DFT results

compound  symmetry  method  remark  result
CH₈N₄O₄S  P-1  r2SCAN+D3(BJ)  doubtful  reciprocal of the direction-averaged inverse hole effective mass 4.814 m₀
K₂PuCl₆  P-3m1  HISS  -  reciprocal of the direction-averaged inverse hole effective mass 3.021 m₀; maximum site-projected spin moment 3.929 μ_B
C10CdMn2O10  P-1  vdW-DF-C09  -  reciprocal of the direction-averaged inverse hole effective mass 3.040 m₀
CdZn₄O₅  I4/mmm  r2SCAN  -  reciprocal of the direction-averaged inverse hole effective mass 0.698 m₀